DFT results

[DFT-LDA] ordered Cd0.5Zn0.5GeAs2 (No. 82): formation enthalpy = -0.05 eV/atom
[MACE-MPA-0 (machine-learned potential)] ordered Hf1.5Ti0.5Pt3 (No. 38): formation enthalpy = -1.07 eV/atom
[DFT-LDA] Nb3WNi4Ge4 (No. 6) (remark: doubtful: it includes the strain energy of another functional's geometry): formation enthalpy = -0.46 eV/atom
[rev-vdW-DF2] Ca2Pd3Bi (No. 166): formation enthalpy = -0.57 eV/atom
[PET-OMat-S (machine-learned potential)] VSn2 (No. 180): formation enthalpy = 0.17 eV/atom
[r2SCAN meta-GGA] CaCoGa4 (Cmcm): formation enthalpy = -0.34 eV/atom
[r2SCAN meta-GGA] FrCsTeCl6 (No. 216): formation enthalpy = -1.51 eV/atom
[rSCAN] Mg2Ga2AlVS6Se2 (No. 8) (remark: doubtful: it includes the strain energy of another functional's geometry): formation enthalpy = -1.11 eV/atom
[MACE-MPA-0 (machine-learned potential)] HfSe5 (No. 63) (remark: doubtful: it includes the strain energy of another functional's geometry): formation enthalpy = -0.63 eV/atom
[r2SCAN meta-GGA] PbHg4Se5 (Imm2): formation enthalpy = -0.28 eV/atom
[SevenNet-l3i5 (machine-learned potential)] AlNi3Te4Br4 (No. 1) (remark: doubtful: it includes the strain energy of another functional's geometry): formation enthalpy = -0.39 eV/atom
[DFT (PBEsol)] Nb4VMo3Cr16 (No. 215): formation enthalpy = 0.04 eV/atom
[MS-B86bl] AuSb2S2 (No. 11), free-standing 2D crystal, 1 ML (remark: doubtful: it includes the strain energy of another functional's geometry): formation enthalpy = -0.03 eV/atom
[SevenNet-0 (machine-learned potential)] ordered Al0.25In0.5Ga0.25P0.75Sb0.25 (No. 6): formation enthalpy = -0.27 eV/atom
[MACE-MPA-0 (machine-learned potential)] InPd4Sb3 (No. 44): formation enthalpy = -0.46 eV/atom
[r2SCAN meta-GGA] ordered K0.5Na0.5RuO3 (No. 15) (remark: not the ground state): formation enthalpy = -1.31 eV/atom
[rVV10] Cu2MoCl6 (R3): formation enthalpy = -0.87 eV/atom
[DFT (PBEsol)] CdInGaSiAs4 (I-4): formation enthalpy = -0.17 eV/atom
[OFR2] ordered Zr0.75Ti0.25Se2 (No. 166) (remark: doubtful: it includes the strain energy of another functional's geometry): formation enthalpy = -1.39 eV/atom
[r2SCAN meta-GGA] TiCoPtGa (No. 119): formation enthalpy = -0.66 eV/atom
[MACE-MPA-0 (machine-learned potential)] Ti2Ni2AlBi (I-42d): formation enthalpy = -0.35 eV/atom
[HSE06 hybrid DFT] YInBi2 (No. 123) (remark: doubtful: it includes the strain energy of another functional's geometry): formation enthalpy = -0.49 eV/atom
[SevenNet-l3i5 (machine-learned potential)] ordered Hf0.5Ti0.5PtSe3Te (No. 1) (remark: doubtful: it includes the strain energy of another functional's geometry): formation enthalpy = -0.71 eV/atom
[DFT (PBEsol)] Cu2CdO4 (No. 88): formation enthalpy = -0.74 eV/atom
[r2SCAN-L] ordered ZnSe0.75Te0.25 (No. 121): formation enthalpy = -0.72 eV/atom
[MS-PBEl] CsScCdCl6 (No. 149) (remark: doubtful: it includes the strain energy of another functional's geometry): formation enthalpy = -1.81 eV/atom
[BEEF-vdW] Sc4Hf4CoIr3Cu4 (No. 215) (remark: doubtful: it includes the strain energy of another functional's geometry): formation enthalpy = -0.53 eV/atom
[r2SCAN meta-GGA] LaAuCuPt (Cmc21): formation enthalpy = -0.72 eV/atom
[PBEsol+D3(BJ)] Cd2SnGePSb3 (P1) (remark: doubtful: it includes the strain energy of another functional's geometry): formation enthalpy = 0.10 eV/atom
[SevenNet-0 (machine-learned potential)] ordered Sr2Zn0.5Cd0.5Ge2OS6 (No. 81): formation enthalpy = -1.26 eV/atom
[r2SCAN meta-GGA] CuHg2GaTe3S (No. 8): formation enthalpy = -0.28 eV/atom
[HSE06 hybrid DFT] KNaZnSe2 (No. 15): formation enthalpy = -1.10 eV/atom